{"compound": "YUAs2 (yttrium uranium arsenide)", "space_group": "Fd-3m, no. 227", "method": "r2SCAN meta-GGA", "calculated density [g/cm³]": 7.87, "formation energy ΔE_cp relative to the most competing phases [meV/atom]": 8, "crystal binding energy relative to isolated atoms [eV atom⁻¹]": 5.34, "D(E_F) [per eV per atom]": 0.49}
{"compound": "RbPdCrF6 (rubidium palladium chromium fluoride)", "space_group": "Pmmm, no. 47", "method": "r²SCAN+U", "magnetic moment [μB/atom]": 0.00}
{"compound": "Ca2Pb intermetallic", "space_group": "Pnma, no. 62", "method": "DFT (PBE)", "magnetic moment [μB/atom]": 0.00}
{"compound": "CaNiSi (calcium nickel silicide)", "space_group": "Imm2, no. 44", "method": "r2SCAN meta-GGA", "calculated electronic band gap [eV]": 0.00}